1. O interstitial in 1:2:1 (In:Ga:Zn) amorphous In-Ga-Zn oxide, at a site where it rests at charge 0 as a peroxide ion, with O bonded to In at 2.11 Å, Zn at 2.11 Å, and O bonded to Ga at 1.85 Å, In at 2.32 Å, Fermi level at the conduction band minimum, against ½O2: DD-PBE0 (remark: a learned potential made the glass; not checked against measurements, and a related check on crystals missed; one site in one model) formation energy at charge 0 1.22 eV, formation energy at charge -2 -2.41 eV